Simulation summary

AlCo2Si2 (No. 164), Al-site As, 1 in every 6 substituted
functional: DFT (r2SCAN)
density of states within about 0.4 eV of the Fermi level: 0.255 states/eV per atom

TaTi2Sb (No. 131), neutral Sb on the Ta site, supercell size: 32 atoms
functional: rev-vdW-DF2
density of states within about 0.4 eV of the Fermi level: 1.097 states/eV per atom

MoTiW2Se8 (No. 8)
functional: GFN1-xTB (tight binding)
density of states within about 0.4 eV of the Fermi level: 0.434 states/eV per atom

Pd5PbSb (P4/mmm)
functional: DFT (PBEsol)
density of states within about 0.4 eV of the Fermi level: 0.393 states/eV per atom

AlLaGe (No. 187)
functional: rev-vdW-DF2
density of states within about 0.4 eV of the Fermi level: 0.265 states/eV per atom

CuAg7 (No. 225), Cu-site Au, 1 in every 4 substituted
functional: DFT (PBEsol)
density of states within about 0.4 eV of the Fermi level: 0.273 states/eV per atom

Bi4InTe7 (No. 164), Bi-site W (site 1 of 2), dopant: W, 25%
functional: N12-SX
density of states within about 0.4 eV of the Fermi level: 0.236 states/eV per atom

Zr2Br3Cl3 (No. 189), Br-site Se, 1 in every 9 substituted
functional: rVV10
density of states within about 0.4 eV of the Fermi level: 0.227 states/eV per atom

FeCo3PtNi3 (R-3m)
functional: DFT (PBEsol)
density of states within about 0.4 eV of the Fermi level: 1.125 states/eV per atom
spin polarisation near the Fermi level: -54.65 %
largest spin moment on one atom: 2.862 μB

Nb5As4 (No. 87), Nb-site Ti (12-fold site), 1 in every 15 substituted
functional: DFT (PBEsol)
density of states within about 0.4 eV of the Fermi level: 0.453 states/eV per atom

CuBa2O3 (No. 71), O-site N (next to 2 Cu), dopant: N, 16.7%
functional: DFT (PBEsol)
density of states within about 0.4 eV of the Fermi level: 0.355 states/eV per atom

MoTa2N3 (No. 189), neutral Ta on the Mo site, supercell size: 36 atoms
functional: hybrid DFT (HSE06)
remark: doubtful: the cells may differ in a second way, such as a distortion that only some of them made, so their differences needn't come from the stated change
density of states within about 0.4 eV of the Fermi level: 0.206 states/eV per atom

ZnPtIrMg (No. 216), neutral N at an interstitial site, supercell size: 32 atoms
functional: DFT (r2SCAN)
density of states within about 0.4 eV of the Fermi level: 0.333 states/eV per atom

Mo2VReS8 (Cm), N substituting for S (site 6 of 8), 1 in 16
functional: HSE06+D3(BJ)
density of states within about 0.4 eV of the Fermi level: 0.178 states/eV per atom

Sn4Au3CaBa2 (No. 115), neutral Ca on the Ba site, supercell size: 30 atoms
functional: DFT (PBEsol)
density of states within about 0.4 eV of the Fermi level: 0.501 states/eV per atom

SnGe13C2 (No. 8), Ge-site As (site 1 of 13), 1 in every 39 substituted
functional: HSE12s
density of states within about 0.4 eV of the Fermi level: 0.149 states/eV per atom

Ti8C4O3 (No. 12)
functional: mBEEF
density of states within about 0.4 eV of the Fermi level: 0.413 states/eV per atom

MoSc6As2 (No. 189), Sc-site Lu (12-fold site), 1 in every 18 substituted
functional: hybrid DFT (HSE06)
density of states within about 0.4 eV of the Fermi level: 0.416 states/eV per atom

δ-Al3Pd2 (No. 164), Pd-site Ag, 1 in every 18 substituted
functional: hybrid DFT (HSE06)
density of states within about 0.4 eV of the Fermi level: 0.201 states/eV per atom

ZrTi7N8 (Cmmm), O substituting for N (site 1 of 3), 1 in 16
functional: HISS
density of states within about 0.4 eV of the Fermi level: 0.315 states/eV per atom

TiTaSi3C5 (No. 8)
functional: DFT (PBEsol)
density of states within about 0.4 eV of the Fermi level: 0.225 states/eV per atom
energy of mixing from Ti2Si3C5 and Ta2Si3C5 in the Cm structure: -10.84 meV/atom

Zr6SiSb2 (No. 157), Zr-site Nb (12-fold site), 1 in every 18 substituted
functional: WC
density of states within about 0.4 eV of the Fermi level: 0.732 states/eV per atom

Rh3ZrGe2 (No. 194), Ge-site Ga, 1 in every 12 substituted
functional: hybrid DFT (HSE06)
density of states within about 0.4 eV of the Fermi level: 0.244 states/eV per atom

Ga2Ru2YC (No. 123)
functional: DFT (r2SCAN)
density of states within about 0.4 eV of the Fermi level: 0.420 states/eV per atom

fluorite-type In2Au, In-site Ru, dopant: Ru, 25%
functional: optB88-vdW
density of states within about 0.4 eV of the Fermi level: 0.749 states/eV per atom

Al6OsReU4 (No. 164)
functional: PBEsol+SOC
density of states within about 0.4 eV of the Fermi level: 1.746 states/eV per atom
largest spin moment on one atom: 1.610 μB
largest orbital moment on one atom, in size: 1.102 μB

Mo3W3Ta2 (No. 25), neutral Ta vacancy (next to 4 Mo, 4 Ta and 6 W), supercell size: 32 atoms
functional: r²SCAN+D3(BJ)-ATM
density of states within about 0.4 eV of the Fermi level: 0.542 states/eV per atom

Mo3NbTa4 (No. 47), neutral Nb vacancy, supercell size: 32 atoms
functional: hybrid DFT (HSE06)
density of states within about 0.4 eV of the Fermi level: 0.797 states/eV per atom

Co2Ta9S6 (No. 189)
functional: HISS
density of states within about 0.4 eV of the Fermi level: 0.334 states/eV per atom

hcp Al
functional: vdW-DF3-opt1
density of states within about 0.4 eV of the Fermi level: 0.421 states/eV per atom

Zn2Pd3Hf3 (No. 193), Pd-site In, 1 in every 12 substituted
functional: HSE12s
density of states within about 0.4 eV of the Fermi level: 0.479 states/eV per atom

Sr2Pt4PdGa3 (P-4m2)
functional: r²SCAN-L
density of states within about 0.4 eV of the Fermi level: 0.436 states/eV per atom